Sm2Zr2O7 [Fd-3m]
functional: r²SCANh
density ρ: 6.63 g/cm3
decomposition energy ΔE$_{d}$ (compound minus competing phases): -4 meV per atom
observed: density 6490 kg/m³

Hf$_{2}$SeS$_{5}$ [Pm, monoclinic]
functional: r²SCAN+rVV10
density ρ: 5.88 g/cm3
decomposition energy ΔE$_{d}$ (compound minus competing phases): 11 meV per atom
E$_{coh}$: 5.29 eV/atom

Y$_{2}$IrGa [P2$_{1}$/m, monoclinic]
functional: r²SCAN
density ρ: 8.10 g/cm3
decomposition energy ΔE$_{d}$ (compound minus competing phases): 35 meV per atom
E$_{coh}$: 5.37 eV/atom
density of states at the Fermi energy: 0.82 per eV per atom

K3Nb(O2)4 [I-42m]
functional: r²SCAN
density ρ: 3.12 g/cm3
decomposition energy ΔE$_{d}$ (compound minus competing phases): 96 meV per atom
E$_{coh}$: 4.18 eV/atom

K4CuTeO6 [P-1]
functional: r²SCAN+U
density ρ: 4.08 g/cm3
decomposition energy ΔE$_{d}$ (compound minus competing phases): 15 meV per atom

lanthanum oxyselenide [P-3m1, trigonal]
functional: r²SCAN
density ρ: 6.20 g/cm3
decomposition energy ΔE$_{d}$ (compound minus competing phases): -116 meV per atom
E$_{coh}$: 6.61 eV/atom

Cs$_{4}$Sn$_{2}$Te$_{7}$ [C2/c, monoclinic]
functional: r²SCAN+rVV10
density ρ: 4.66 g/cm3
decomposition energy ΔE$_{d}$ (compound minus competing phases): 6 meV per atom
E$_{coh}$: 2.94 eV/atom
observed: Cs4Sn2Te7 (monoclinic): density 4.64 g/cm³ (calculated from lattice parameters, X-ray)

PrCu2In [Fm-3m]
functional: r²SCAN
density ρ: 8.17 g/cm3
decomposition energy ΔE$_{d}$ (compound minus competing phases): 46 meV per atom
density of states at the Fermi energy: 0.32 per eV per atom

Cs3VF8 [P63mc]
functional: r²SCAN+U
density ρ: 4.32 g/cm3
decomposition energy ΔE$_{d}$ (compound minus competing phases): 8 meV per atom

La6IrO12 [R-3]
functional: r²SCAN
density ρ: 6.65 g/cm3
decomposition energy ΔE$_{d}$ (compound minus competing phases): -12 meV per atom
E$_{coh}$: 6.53 eV/atom

Tm$_{13}$In$_{2}$ [C2/m, monoclinic]
functional: r²SCAN+rVV10
density ρ: 9.53 g/cm3
density of states at the Fermi energy: 0.95 per eV per atom

MnPdF$_{6}$ [R-3, rhombohedral]
functional: r²SCAN
density ρ: 4.70 g/cm3
decomposition energy ΔE$_{d}$ (compound minus competing phases): -55 meV per atom
E$_{coh}$: 3.79 eV/atom

ZrMn$_{6}$Sn$_{6}$ [P6/mmm, hexagonal]
functional: r²SCAN
density ρ: 7.69 g/cm3
decomposition energy ΔE$_{d}$ (compound minus competing phases): 7 meV per atom
E$_{coh}$: 3.57 eV/atom
density of states at the Fermi energy: 0.75 per eV per atom

hafnium tritelluride [P2$_{1}$/m, monoclinic]
functional: r²SCAN+D4
density ρ: 7.90 g/cm3
decomposition energy ΔE$_{d}$ (compound minus competing phases): 22 meV per atom
density of states at the Fermi energy: 0.31 per eV per atom

Li$_{7}$TaO$_{6}$ [R3, rhombohedral]
functional: r²SCAN
density ρ: 4.22 g/cm3
decomposition energy ΔE$_{d}$ (compound minus competing phases): 35 meV per atom
E$_{coh}$: 4.95 eV/atom

YRhSn [P-62m, hexagonal]
functional: r²SCAN
density ρ: 8.20 g/cm3
decomposition energy ΔE$_{d}$ (compound minus competing phases): -52 meV per atom
E$_{coh}$: 5.21 eV/atom
density of states at the Fermi energy: 0.55 per eV per atom